Simulation summary

Within r²SCAN, Cr_i diffusion in 4H-carborundum (#186) (path: the lowest for long-range travel within one plane, charge 0) (remark: a change of spin could lower the barrier; not checked against measurements) is found to have a migration energy barrier of 3.16 eV and a volume of migration, defined as +∂Em/∂p of 9.8 Å³. the surface vacancy on fcc Cu(110) (ideal, unreconstructed surface) was studied in RPBE (remark: the same calculation in r2SCAN missed its lab check on pure metals' adatoms), where its barrier height for migration along the [-110] direction equals 0.53 eV, its sum of the formation and migration energies for diffusion along [-110] equals 0.80 eV, its migration energy Em for motion across [-110] equals 0.78 eV and its activation energy for diffusion perpendicular to [-110] (sum of formation and migration energies) equals 1.05 eV.